Calculated properties

- Zn3S2Se in R3m, +4.5% biaxial strain in the (0001) plane, other dimensions held: DFT-HSE06 calculated minimum direct band gap 2.500 eV
- RbKBr2F2 in Cmcm: rMGGAC calculated minimum direct band gap 3.030 eV
- AgLiZnTe2 in P3m1: DFT (LDA) calculated minimum direct band gap 0.441 eV
- CdZn2STe2 in I-4m2, +3% uniaxial strain along [001]: AM05 calculated minimum direct band gap 0.636 eV
- AuAsS2 in Pm, on the lattice of AuPS2: PBE0 calculated minimum direct band gap 2.020 eV
- MgCu2SnTe4 in I-4: HISS calculated minimum direct band gap 1.067 eV
- In4Se3S in R3m: r2SCAN+D4 calculated minimum direct band gap 0.930 eV
- Rb4SeTe in P4/mmm: DFT (LDA) calculated minimum direct band gap 1.798 eV